First-principles data

Task: estimate the DFT-r2SCAN result for LuMoO$_{3}$ in P$\bar{1}$.
Answer: crystal density 8.58 g cm⁻³, signed distance to the hull of all other phases (positive above) 117 meV per atom and energy of cohesion 6.48 eV atom⁻¹

Q: What does r2SCAN+U give for NiPd$_{2}$F$_{6}$ in P4$_{2}$/mnm?
A: The crystal density is 5.45 g cm⁻³ and the signed distance to the hull of all other phases (positive above) is 16 meV per atom.

Q: What does DFT-r2SCAN give for K$_{2}$RuNb$_{3}$O$_{11}$ in P1?
A: The crystal density is 5.01 g cm⁻³, the signed distance to the hull of all other phases (positive above) is 42 meV per atom and the energy of cohesion is 5.85 eV atom⁻¹.

Task: estimate the DFT-r2SCAN result for SrVO$_{3}$ in P6$_{3}$/mmc.
Answer: crystal density 5.28 g cm⁻³, signed distance to the hull of all other phases (positive above) 20 meV per atom, energy of cohesion 6.02 eV atom⁻¹ and electronic density of states at the Fermi level N(E$_{F}$) 0.15 per eV per atom

Q: What does DFT-r2SCAN give for BaMgTaN$_{3}$ in C2/c (nonmagnetic calculation)?
A: The crystal density is 7.27 g cm⁻³ and the energy of cohesion is 5.67 eV atom⁻¹.

Q: What does r2SCAN+rVV10 give for CuTaWO7 in Cc?
A: The crystal density is 8.12 g cm⁻³, the signed distance to the hull of all other phases (positive above) is 69 meV per atom and the energy of cohesion is 6.21 eV atom⁻¹.

Q: What does DFT-r2SCAN give for Bi$_{2}$O$_{3}$ (bismuth oxide) in R$\bar{3}$m?
A: The crystal density is 8.93 g cm⁻³, the signed distance to the hull of all other phases (positive above) is 295 meV per atom and the energy of cohesion is 3.61 eV atom⁻¹.
As measured, Bi2O3 (monoclinic, P21/c) has a cohesive energy of 3.573 eV per atom (0 K). As measured, Bi2O3 (α (bismite), P21/c) has a density of 9.371 g/cm³ (298 K, X-ray density).

Task: estimate the r2SCAN+rVV10 result for LiGaBr$_{4}$ (lithium tetrabromogallate) in P2$_{1}$/c.
Answer: crystal density 3.93 g cm⁻³, signed distance to the hull of all other phases (positive above) -36 meV per atom and energy of cohesion 2.99 eV atom⁻¹